LC-ωPBE-D3(BJ)/SMD//B3LYP-D4 gives the aqueous cleavage of the Si-O bond of Si(OH)2-O in the ring Si(OH)2O(SiH2O)4 (a cluster model of SiO2) by acid hydrolysis with H3O⁺ (3 added explicit waters, c(etchant) = 1 mol/L, along the associative path) (remark: this method missed its lab check; probably too high, as the hydronium must stay beside the bond) a Gibbs energy barrier at 25 °C (largest rise from the reactants or any minimum reached first) of 84.2 kJ/mol and a log10 of the Eyring rate per bond in s⁻¹ (25 °C, 1 mol/L of etchant) of -2.0.

PBE0-D3(BJ)/SMD//B3LYP-D4 gives the aqueous cleavage of the Si-Ge bond of Si(OSiH3)(GeH3)2-GeH3 (a cluster model of SiGe under its native oxide) by water (model with 3 extra explicit waters, reacting directly in pure water without forming an adduct) (remark: this method missed its lab check; ωB97M-V's barriers for Ge and SiGe are far above those from measured etch rates) a Gibbs energy barrier at 25 °C (largest rise from the reactants or any minimum reached first) of 84.4 kJ/mol and a log10 of the Eyring rate per bond in s⁻¹ (25 °C, in pure water) of -2.0.

ωB97M-V/C-PCM//B3LYP-D4 gives the aqueous cleavage of the Ti-N bond of Ti(NH2)3-NHTi(NH2)3 (a cluster model of a nitrogen-rich nitride of Ti) by acid hydrolysis with H3O⁺ (3 more waters included explicitly, 1 mol dm⁻³ etchant, proceeds by hydrolysis) (remark: this method missed its lab check; the metal has fewer neighbors than in many solids, so may react far more easily than its film; the metal may hold too few waters; ωB97M-V's barriers on metals are below measured ones; forms with a further bridge, which can be much lower, were left out) a Gibbs energy barrier at 25 °C (largest rise from the reactants or any minimum reached first) of 46.0 kJ/mol and a log10 of the Eyring rate per bond in s⁻¹ (25 °C, 1 mol/L of etchant) of 4.7.

PBE0-D3(BJ)/SMD//B3LYP-D4 predicts that the aqueous oxidation of the Si-Ge bond of SiH2(OH)-GeH3 (a cluster model of SiGe) by HO2⁻ (3 further explicit waters, etchant at 1 mol/L, multistep oxidation) (remark: this method missed its lab check; ωB97M-V's barriers for Ge and SiGe are far above those from measured etch rates) has a Gibbs energy barrier at 25 °C (largest rise from the reactants or any minimum reached first) of 40.9 kJ/mol and a log10 of the Eyring rate per bond in s⁻¹ (25 °C, 1 mol/L of etchant) of 5.6.

r2SCAN-D4/SMD//B3LYP-D4 predicts that the aqueous cleavage of the Si-O bond of Si(OH)3-OB(OH)2 (a cluster model of borosilicate glass) by HF2⁻ (3 further explicit waters, etchant at 1 mol/L, associative path) (remark: this method missed its lab check) has a Gibbs energy barrier at 25 °C (largest rise from the reactants or any minimum reached first) of 32.0 kJ/mol and a log10 of the Eyring rate per bond in s⁻¹ (25 °C, 1 mol/L of etchant) of 7.2.

ωB97M-V/C-PCM//B3LYP-D4 gives the aqueous cleavage of the Ti-N bond of Ti(NH2)3-NHTi(NH2)3 (a cluster model of a nitrogen-rich nitride of Ti) by H2O2 (keeping its O-O bond) (pathway other than the lowest located, new ligand first coordinates at the metal center, 3 additional waters treated explicitly, 1 molar etchant) (remark: this method missed its lab check; the metal has fewer neighbors than in many solids, so may react far more easily than its film; the metal may hold too few waters; ωB97M-V's barriers on metals are below measured ones; forms with a further bridge, which can be much lower, were left out) a Gibbs energy barrier at 25 °C (largest rise from the reactants or any minimum reached first) of 27.8 kJ/mol.

ωB97M-V/C-PCM//B3LYP-D4 predicts that the aqueous cleavage of the Si-H bond of Si(OSiH3)2(SiH3)-H (a cluster model of silicon's native oxide) by F⁻ (3 added explicit waters, c(etchant) = 1 mol/L, along the associative path) (remark: this method missed its lab check) has a Gibbs energy barrier at 25 °C (largest rise from the reactants or any minimum reached first) of 73.3 kJ/mol and a log10 of the Eyring rate per bond in s⁻¹ (25 °C, 1 mol/L of etchant) of -0.1.

ωB97M-V/SMD//B3LYP-D4 gives the aqueous cleavage of the Si-O bond of Si(CH3)3-OSiH3 (a cluster model of a low-k organosilicate) by water (helped by F⁻) (direct mechanism with no adduct intermediate, 3 additional explicit waters, etchant concentration 1 mol/L) (remark: this method missed its lab check) a Gibbs energy barrier at 25 °C (largest rise from the reactants or any minimum reached first) of 114.2 kJ/mol, a log10 of the Eyring rate per bond in s⁻¹ (25 °C, 1 mol/L of etchant) of -7.2 and a log10 of the second-order Eyring rate constant per bond in L mol⁻¹ s⁻¹ (25 °C, dilute limit) of -7.2.

PBE0-D3(BJ)/SMD//B3LYP-D4 gives the rupture of the Ge–H bond in GeH(GeH3)2-H (a cluster representing germanium) on reaction with OH⁻ in aqueous medium (with 4 extra explicit water molecules and 1 M etchant, via a direct route with no adduct, other than the lowest route identified) (remark: this method missed its lab check; ωB97M-V's barriers for Ge and SiGe are far above those from measured etch rates) a Gibbs energy barrier at 25 °C (largest rise from the reactants or any minimum reached first) of 127.1 kJ/mol.

PBE0-D3(BJ)/SMD//B3LYP-D4 gives oxidation by aqueous H2O2 of the Si–H bond in SiGe modeled as a Si(GeH3)2(SiH3)–H cluster (microsolvated by 3 additional H2O, c(etchant) = 1 mol/L, oxidation in multiple steps) (remark: this method missed its lab check) a Gibbs energy barrier at 25 °C (largest rise from the reactants or any minimum reached first) of 130.5 kJ/mol and a log10 of the Eyring rate per bond in s⁻¹ (25 °C, 1 mol/L of etchant) of -10.1.

r2SCAN-D4/SMD//B3LYP-D4 predicts that the scission by HF(aq) with CH3COOH(aq) of the Si–N bond in the SiF3-N(SiH3)2 cluster model of SiN_x (associative mechanism, 3 additional explicit waters, preformed etchant complex at 1 mol/L) (remark: this method missed its lab check; ωB97M-V's Si-N barriers are far below those from measured etch rates) has a Gibbs energy barrier at 25 °C (largest rise from the reactants or any minimum reached first, even off the path) of 34.9 kJ/mol and a log10 of the Eyring rate per bond in s⁻¹ (25 °C, 1 mol/L of preassociated etchant) of 6.7.

r2SCAN-D4/SMD//B3LYP-D4 gives the aqueous cleavage of the Si-Si bond of SiF3-SiH3 (a cluster model of silicon) by OH⁻ (3 further explicit waters, etchant at 1 mol/L, an alternative to the lowest path found, associative path) (remark: this method missed its lab check; rough, as a constrained structure stands in for a saddle) a Gibbs energy barrier at 25 °C (largest rise from the reactants or any minimum reached first) of 75.4 kJ/mol.

PBE0-D3(BJ)/SMD//B3LYP-D4 predicts that B–F bond rupture in [B(OH)F2-F]⁻ on reaction with OH⁻ under aqueous conditions (1 M etchant, +3 explicit H2O, dissociative route) (remark: this method missed its lab check; continuum solvation is poor at so high a charge) has a Gibbs energy barrier at 25 °C (largest rise from the reactants or any minimum reached first) of 86.1 kJ/mol and a log10 of the Eyring rate per bond in s⁻¹ (25 °C, 1 mol/L of etchant) of -2.3.

r2SCAN-D4/SMD//B3LYP-D4 predicts that the aqueous cleavage of the Si-Si bond of SiH2-Si on an edge of a ten-atom cage cut from silicon and capped with H, as on a (100) face (a cluster model of silicon) by HF2⁻ (3 further explicit waters, etchant at 1 mol/L, associative path) (remark: this method missed its lab check; rough, as its top isn't a saddle; B3LYP-D4 and ωB97M-V disagree, so the saddle may be misplaced) has a Gibbs energy barrier at 25 °C (largest rise from the reactants or any minimum reached first) of 97.9 kJ/mol and a log10 of the Eyring rate per bond in s⁻¹ (25 °C, 1 mol/L of etchant) of -4.4.

ωB97M-V/SMD//B3LYP-D4 predicts that the aqueous oxidation of the Ge-Si bond of Ge(GeH3)(SiH3)(OH)-SiH3 (a cluster model of SiGe) by H2O2 (3 further explicit waters, etchant at 1 mol/L, multistep oxidation) (remark: this method missed its lab check; ωB97M-V's barriers for Ge and SiGe are far above those from measured etch rates) has a Gibbs energy barrier at 25 °C (largest rise from the reactants or any minimum reached first) of 85.0 kJ/mol, a log10 of the Eyring rate per bond in s⁻¹ (25 °C, 1 mol/L of etchant) of -2.1 and a log10 of the second-order Eyring rate constant per bond in L mol⁻¹ s⁻¹ (25 °C, dilute limit) of -2.1.

PBE0-D3(BJ)/SMD//B3LYP-D4 gives the aqueous cleavage of the Ge-Ge bond of GeH2(GeH3)-GeH3 (a cluster model of germanium) by HF with H3O⁺ (with 3 extra waters treated explicitly, 1 mol L⁻¹ preassembled etchant, direct pathway involving no adduct) (remark: this method missed its lab check; ωB97M-V's barriers for Ge and SiGe are far above those from measured etch rates) a Gibbs energy barrier at 25 °C (largest rise from the reactants or any minimum reached first) of 178.5 kJ/mol and a log10 of the Eyring rate per bond in s⁻¹ (25 °C, 1 mol/L of preassociated etchant) of -18.5.

r2SCAN-D4/SMD//B3LYP-D4 predicts that the reaction of HCl with Si(OH)F2–OSiH3 (model compound for SiO2) that cleaves the Si–O linkage in aqueous solution (3 additional explicit water molecules, 1 M preassociated etchant, alternative associative pathway, not the lowest path found) (remark: this method missed its lab check) has a Gibbs energy barrier at 25 °C (largest rise from the reactants or any minimum reached first) of 90.9 kJ/mol.

r2SCAN-D4/SMD//B3LYP-D4 predicts that the aqueous cleavage of the Si-Si bond of SiH2(OH)-Si(GeH3)3 (a cluster model of SiGe) by F⁻ (3 further explicit waters, etchant at 1 mol/L, associative path) (remark: this method missed its lab check) has a Gibbs energy barrier at 25 °C (largest rise from the reactants or any minimum reached first) of 37.9 kJ/mol and a log10 of the Eyring rate per bond in s⁻¹ (25 °C, 1 mol/L of etchant) of 6.1.

LC-ωPBE-D3(BJ)/SMD//B3LYP-D4 gives the aqueous cleavage of the Si-Si bond of SiH2-SiH2 in the ring SiH2(SiH2)3 (a cluster model of amorphous silicon) by HF (3 added explicit waters, c(etchant) = 1 mol/L, along the associative path) (remark: this method missed its lab check) a Gibbs energy barrier at 25 °C (largest rise from the reactants or any minimum reached first) of 81.6 kJ/mol and a log10 of the Eyring rate per bond in s⁻¹ (25 °C, 1 mol/L of etchant) of -1.5.

PBE0-D3(BJ)/SMD//B3LYP-D4 predicts that the aqueous cleavage of the Si-Si bond of SiH3-SiH3 (a cluster model of silicon) by F⁻ with NH4⁺ (3 further explicit waters, etchant at 1 mol/L, its parts already together, a second alternative to the lowest path found, associative path) (remark: this method missed its lab check) has a Gibbs energy barrier at 25 °C (largest rise from the reactants or any minimum reached first) of 105.1 kJ/mol.

PBE0-D3(BJ)/SMD//B3LYP-D4 gives the aqueous cleavage of the Ge-O bond of Ge(OGeH3)(OH)2-OGeH3 (a cluster model of GeO2) by F⁻ (3 further explicit waters, etchant at 1 mol/L, associative path) (remark: this method missed its lab check) a Gibbs energy barrier at 25 °C (largest rise from the reactants or any minimum reached first) of 69.9 kJ/mol and a log10 of the Eyring rate per bond in s⁻¹ (25 °C, 1 mol/L of etchant) of 0.5.

PBE0-D3(BJ)/SMD//B3LYP-D4 gives Si-Si bond cleavage in SiH2(OH)-SiH2SiH3 (a cluster model of silicon) by OH⁻ in aqueous solution (3 added explicit waters, c(etchant) = 1 mol/L, along the associative path) (remark: this method missed its lab check) a Gibbs energy barrier at 25 °C (largest rise from the reactants or any minimum reached first) of 52.7 kJ/mol and a log10 of the Eyring rate per bond in s⁻¹ (25 °C, 1 mol/L of etchant) of 3.6.

ωB97M-V/SMD//B3LYP-D4 gives aqueous Si-Ge scission with OH⁻ as the etching species (SiH(GeH3)F-GeH3 cluster for SiGe) (3 added explicit waters, c(etchant) = 1 mol/L, along the associative path) (remark: this method missed its lab check; rough, as its top isn't a saddle; ωB97M-V's barriers for Ge and SiGe are far above those from measured etch rates) a Gibbs energy barrier at 25 °C (largest rise from the reactants or any minimum reached first) of 36.8 kJ/mol and a log10 of the Eyring rate per bond in s⁻¹ (25 °C, 1 mol/L of etchant) of 6.3.

LC-ωPBE-D3(BJ)/SMD//B3LYP-D4 gives the reaction of H2SO4 with Si(OSiH3)F2–OSiH3 (model compound for SiO2) that cleaves the Si–O linkage in aqueous solution (associative mechanism, 3 additional explicit waters, preformed etchant complex at 1 mol/L) (remark: this method missed its lab check) a Gibbs energy barrier at 25 °C (largest rise from the reactants or any minimum reached first) of 70.7 kJ/mol and a log10 of the Eyring rate per bond in s⁻¹ (25 °C, 1 mol/L of preassociated etchant) of 0.4.

ωB97M-V/SMD//B3LYP-D4 predicts that the aqueous cleavage of the Ge-H bond of Ge(OH)3-H by F⁻ (3 further explicit waters, etchant at 1 mol/L, associative path) (remark: this method missed its lab check; ωB97M-V's barriers for Ge and SiGe are far above those from measured etch rates) has a Gibbs energy barrier at 25 °C (largest rise from the reactants or any minimum reached first) of 149.1 kJ/mol, a log10 of the Eyring rate per bond in s⁻¹ (25 °C, 1 mol/L of etchant) of -13.3 and a log10 of the second-order Eyring rate constant per bond in L mol⁻¹ s⁻¹ (25 °C, dilute limit) of -13.3.

r2SCAN-D4/SMD//B3LYP-D4 gives the aqueous cleavage of the Si-O bond of Si(C2H5)(OH)2-OSiH3 (a cluster model of a low-k film or a silane's monolayer) by water (helped by H3PO4) (3 added explicit waters, c(etchant) = 1 mol/L, along the associative path) (remark: this method missed its lab check) a Gibbs energy barrier at 25 °C (largest rise from the reactants or any minimum reached first) of 87.2 kJ/mol and a log10 of the Eyring rate per bond in s⁻¹ (25 °C, 1 mol/L of etchant) of -2.5.

PBE0-D3(BJ)/SMD//B3LYP-D4 predicts that the Si–C bond-breaking reaction of Si(OH)3-CH2CH2SiH3 (a cluster modeling SiC or SiCO) with OH⁻ in water (3 added explicit waters, c(etchant) = 1 mol/L, along the associative path) (remark: this method missed its lab check) has a Gibbs energy barrier at 25 °C (largest rise from the reactants or any minimum reached first) of 146.5 kJ/mol and a log10 of the Eyring rate per bond in s⁻¹ (25 °C, 1 mol/L of etchant) of -12.9.

ωB97M-V/SMD//B3LYP-D4 predicts that the reaction of HF with Si(CH3)3–NHSiH3 (model compound for SiCN) that cleaves the Si–N linkage in aqueous solution (3 added explicit waters, c(etchant) = 1 mol/L, along the associative path) (remark: this method missed its lab check; ωB97M-V's Si-N barriers are far below those from measured etch rates) has a Gibbs energy barrier at 25 °C (largest rise from the reactants or any minimum reached first) of 41.7 kJ/mol, a log10 of the Eyring rate per bond in s⁻¹ (25 °C, 1 mol/L of etchant) of 5.5 and a log10 of the second-order Eyring rate constant per bond in L mol⁻¹ s⁻¹ (25 °C, dilute limit) of 5.5.

r2SCAN-D4/SMD//B3LYP-D4 predicts that the Ge(SiH3)2F-SiH3 + H2O2 reaction in water (Ge–Si bond oxidation, cluster model of SiGe) (microsolvated by 3 additional H2O, c(etchant) = 1 mol/L, oxidation in multiple steps) (remark: this method missed its lab check; ωB97M-V's barriers for Ge and SiGe are far above those from measured etch rates) has a Gibbs energy barrier at 25 °C (largest rise from the reactants or any minimum reached first) of 74.0 kJ/mol and a log10 of the Eyring rate per bond in s⁻¹ (25 °C, 1 mol/L of etchant) of -0.2.

ωB97M-V/SMD//B3LYP-D4 predicts that the oxidative reaction between the HO2⁻ ion and the Si–H bond of Si(GeH3)F2–H (model cluster for SiGe) in aqueous medium (1 M etchant, 3 extra explicit solvent waters, competing path to the lowest found, oxidation in multiple steps) (remark: this method missed its lab check; rough, as a constrained structure stands in for a saddle; probably too high, as this functional overestimates saddles with a long O-O bond) has a Gibbs energy barrier at 25 °C (largest rise from the reactants or any minimum reached first) of 75.9 kJ/mol.

LC-ωPBE-D3(BJ)/SMD//B3LYP-D4 gives Si–Si bond cleavage in the silicon cluster model SiH2(SiH3)-SiH3 by HF and H3O⁺ in aqueous solution (with 3 extra waters treated explicitly, 1 mol L⁻¹ preassembled etchant, direct pathway involving no adduct) (remark: this method missed its lab check) a Gibbs energy barrier at 25 °C (largest rise from the reactants or any minimum reached first) of 150.4 kJ/mol and a log10 of the Eyring rate per bond in s⁻¹ (25 °C, 1 mol/L of preassociated etchant) of -13.6.

ωB97M-V/C-PCM//B3LYP-D4 predicts that Si–Si bond cleavage in the silicon cluster model Si(SiH3)F2-SiH3 by HF2⁻ in the presence of NH4⁺ in aqueous solution (associative mechanism, 3 additional explicit waters, preformed etchant complex at 1 mol/L) (remark: this method missed its lab check; rough, as its top isn't a saddle; B3LYP-D4 and ωB97M-V disagree, so the saddle may be misplaced) has a Gibbs energy barrier at 25 °C (largest rise from the reactants or any minimum reached first) of 70.4 kJ/mol and a log10 of the Eyring rate per bond in s⁻¹ (25 °C, 1 mol/L of preassociated etchant) of 0.5.